Simulation summary

W4S3Te5 [P3m1], neutral vacant S site (VS) (site 2 of 3), 48-atom cell, μi = μi(pure element) / MACE-MPA-0 (machine-learned potential) (remark: doubtful: it includes the strain energy of another functional's geometry) / E_form: 3.45 eV
TaWAl10 [P312], neutral vacant Al site (VAl) (site 1 of 5), 36-atom cell, μi = μi(pure element) / PW91 (remark: doubtful: it includes the strain energy of another functional's geometry) / E_form: 1.94 eV
Zr2CS MAX phase, neutral H in an interstitial position (H_i), 32-atom cell, μi = μi(pure element) / PET-OMAD-S (machine-learned potential) / E_form: 0.77 eV
GaAlNAs [R3m], neutral vacant As site (VAs), 28-atom cell, μi = μi(pure element) / LDA (remark: doubtful: it includes the strain energy of another functional's geometry) / E_form: 0.21 eV